Computed values

Crystal & Symmetry & Functional & G [GPa] & Young's modulus of elasticity [GPa] & Poisson's ratio & Calculated density [g/cc] & Bulk modulus −V(∂P/∂V) [GPa] & Universal anisotropy factor A_U \\
\hline
Y2OI3 & C2/m & r²SCAN+rVV10 & 11.0 & 27.7 & 0.25 & 4.90 & 16.2 & 2.1 \\